We ran r2SCAN+rVV10 on C20H36Cl2CuN12O8 (P-1) and found that its effective density of states for holes at T = 300 K is 4e+20 per cm³, its valence-band separation E$_{v1}$ − E$_{v2}$ within the VBM spin channel is 1.22 eV and its ΔE to VB top of opposite spin is 0.75 eV. We ran r2SCAN+U on Na2V(CO3)(PO4) (P21) and found that its effective density of states for holes at T = 300 K is 2.7e+20 per cm³, its valence-band separation E$_{v1}$ − E$_{v2}$ within the VBM spin channel is 0.12 eV and its ΔE to VB top of opposite spin is 1.76 eV. When RbLiPuS$_{3}$ (P2$_{1}$/m) is calculated with r2SCAN+rVV10, the effective density of states for holes at T = 300 K is 7.9e+19 per cm³, the valence-band separation E$_{v1}$ − E$_{v2}$ within the VBM spin channel is 0.02 eV and the ΔE to VB top of opposite spin is 0.62 eV. We ran r2SCAN+rVV10 on KAl$_{2}$Br$_{8}$ (P$\bar{1}$) and found that its effective density of states for holes at T = 300 K is 7.7e+20 per cm³ and its valence-band separation E$_{v1}$ − E$_{v2}$ within the VBM spin channel is 0.00 eV. We ran r2SCAN+rVV10 on C$_{12}$H$_{8}$CuN$_{4}$O$_{2}$ (P$\bar{1}$) and found that its effective density of states for holes at T = 300 K is 5.5e+20 per cm³, its valence-band separation E$_{v1}$ − E$_{v2}$ within the VBM spin channel is 0.00 eV and its ΔE to VB top of opposite spin is 0.30 eV. When CsNpPuO6 (C2/m) is calculated with r2SCAN, the effective density of states for holes at T = 300 K is 2.4e+20 per cm³, the valence-band separation E$_{v1}$ − E$_{v2}$ within the VBM spin channel is 0.00 eV and the ΔE to VB top of opposite spin is 0.17 eV. We ran r2SCAN+U on CoV$_{2}$O$_{6}$ (C2/c) and found that its effective density of states for holes at T = 300 K is 6.1e+20 per cm³, its valence-band separation E$_{v1}$ − E$_{v2}$ within the VBM spin channel is 0.00 eV and its ΔE to VB top of opposite spin is 0.34 eV. When Mo$_{2}$O$_{2}$(PO$_{4}$)(P$_{2}$O$_{7}$) (C2/c) is calculated with r2SCAN+U, the effective density of states for holes at T = 300 K is 1.9e+20 per cm³, the valence-band separation E$_{v1}$ − E$_{v2}$ within the VBM spin channel is 0.10 eV and the ΔE to VB top of opposite spin is 1.50 eV. We ran r2SCAN+U on MgNiMnF$_{6}$ (P$\bar{3}$1c) and found that its effective density of states for holes at T = 300 K is 1.8e+21 per cm³, its valence-band separation E$_{v1}$ − E$_{v2}$ within the VBM spin channel is 0.00 eV and its ΔE to VB top of opposite spin is 1.52 eV. When CeCoCl6 (P-1) is calculated with r2SCAN+U+rVV10, the effective density of states for holes at T = 300 K is 6.5e+20 per cm³ and the valence-band separation E$_{v1}$ − E$_{v2}$ within the VBM spin channel is 0.10 eV. When RbPuV$_{2}$O$_{8}$ (C2/m) is calculated with r2SCAN, the effective density of states for holes at T = 300 K is 1.7e+20 per cm³, the valence-band separation E$_{v1}$ − E$_{v2}$ within the VBM spin channel is 0.15 eV and the ΔE to VB top of opposite spin is 0.69 eV. When CrC$_{3}$N$_{3}$H$_{6}$S$_{6}$ (R$\bar{3}$) is calculated with r2SCAN+rVV10, the effective density of states for holes at T = 300 K is 1.7e+20 per cm³, the valence-band separation E$_{v1}$ − E$_{v2}$ within the VBM spin channel is 0.00 eV and the ΔE to VB top of opposite spin is 0.53 eV. When GdI$_{2}$Cl (C2/m) is calculated with r2SCAN+rVV10, the effective density of states for holes at T = 300 K is 4.3e+19 per cm³ and the valence-band separation E$_{v1}$ − E$_{v2}$ within the VBM spin channel is 0.35 eV. When Sr7CaMn5Ti3O24 (Cm) is calculated with r2SCAN+U, the effective density of states for holes at T = 300 K is 7.5e+19 per cm³, the valence-band separation E$_{v1}$ − E$_{v2}$ within the VBM spin channel is 0.01 eV and the ΔE to VB top of opposite spin is 0.06 eV. We ran r2SCAN on SrAgPuS3 (Cmcm) and found that its effective density of states for holes at T = 300 K is 1.7e+19 per cm³, its valence-band separation E$_{v1}$ − E$_{v2}$ within the VBM spin channel is 0.02 eV and its ΔE to VB top of opposite spin is 1.12 eV. We ran r2SCAN on LiAmW$_{2}$O$_{8}$ (P2/c) and found that its effective density of states for holes at T = 300 K is 4.8e+20 per cm³, its valence-band separation E$_{v1}$ − E$_{v2}$ within the VBM spin channel is 0.00 eV and its ΔE to VB top of opposite spin is 2.28 eV.